Computed values

r2SCAN+rVV10 gives tetragonal HgTl4Br6 [P4/mnc, #128] a closest Hg–Br contact distance of 2.55 angstrom and a closest Tl–Br contact distance of 3.26 angstrom.
r2SCAN predicts that ScCr4Al8 [I4/mmm] has a Fermi-level DOS projected onto Sc 3d orbitals (per eV per Sc atom) of 0.62, a Fermi-level DOS projected onto Cr 3d orbitals (per eV per Cr atom) of 0.45 and a Fermi-level DOS projected onto Al 3p orbitals (per eV per Al atom) of 0.16.
r2SCAN predicts that KTl2F7 [Cmmm] has an electron m* (∥ a) of 0.39 mₑ, an electron effective mass along [010] of 0.48 mₑ and an effective electron mass in the c direction of 0.50 mₑ.
r2SCAN gives orthorhombic Ga5CuLa6 [Cmmm, #65] a ΔH_f of -0.52 eV atom⁻¹.